First-principles data

We ran RPBE//r2SCAN+rVV10 on the reaction Al* + 3 F* + Al(CH3)3(g) → Al vacancy + AlF2(CH3)(g) + AlF(CH3)2(g) at a top Al atom (originally bonded to 3 F and 3 O) on fluorinated α-Al2O3(0001), with 10.2 F per nm² (in a rebuilt form of the surface, 1.37 nm² cell) (remark: r2SCAN+rVV10 missed its lab check on which materials etch; the surface has many rebuilt forms, and lower ones may exist) and found that its overall reaction energy per atom removed is 2.35 eV.